Calculated properties

crystal & space group & theory & remark & result \\
\hline
LaTeI & Pmmn & r2SCAN+rVV10 & - & Bader volume averaged over La sites 23.7 Å3; Bader volume averaged over Te sites 49.9 Å3; Bader volume averaged over I sites 53.9 Å3 \\
barium calcium bismuth oxide Ba3CaBi2O9 & P-3m1 & HSE & - & calculated smallest valence-to-conduction band separation at the same k-point 1.42 eV; calculated band-gap energy (incl. SOC) 1.38 eV; calculated minimum direct band gap with spin-orbit coupling 1.38 eV \\
Ba-La-Sn compound BaLaSn & I4/mmm & r²SCAN & metallic, and in good metals electrons carry most of the heat & κel at 300 K from the Wiedemann–Franz relation 4.3 W/mK; B/G 1.62; longitudinal sound velocity 3.20 km s⁻¹; transverse sound velocity 1.86 km s⁻¹; Debye velocity 2.07 km s⁻¹; Debye temp. 179 K; minimum lattice thermal conductivity 0.33 W/mK \\
Ho-Ni-In compound Ho5Ni2In4 & Pbam & r²SCAN & - & volume 22.7 Å³/atom \\